{"compound": "(11-20)-oriented MnSbTi surface", "space_group": "P63/mmc", "system": "4.5 Å thick film", "method": "DFT (LDA)", "remark": "doubtful: it includes the strain energy of another functional's geometry", "surface formation energy [J/m^2]": 1.12}
{"compound": "FeHf6Sn2", "space_group": "P-62m", "method": "PBEsol+DMFT", "largest local d moment surviving at long times in the paramagnet [μB]": 0.214, "largest equal-time local magnetic moment of any d shell [μB]": 1.743, "effective mass enhancement": 1.071}
{"compound": "O4SiTi", "space_group": "P63mc", "system": "neutral missing titanium atom, 36-site supercell", "method": "mBEEF", "computed largest energy gap near the Fermi level [eV]": 2.251, "computed HOMO-LUMO gap [eV]": 0.000}
{"compound": "AgCl6CrRb2", "space_group": "Fm-3m", "system": "neutral missing silver atom, 40 atoms per supercell, pure elements as reference", "method": "PET-OMat-S (machine-learned potential)", "E_f [eV]": 0.34}